Crystal  Symmetry  observed  Functional  Formation energy from the elements [eV per atom]
chalcopyrite ZnGeAs2  -  formation enthalpy -0.19 eV/atom  N12  -0.1
copper manganese oxide (CuMnO2)  #166  -  GGA-PBEsol  -1.2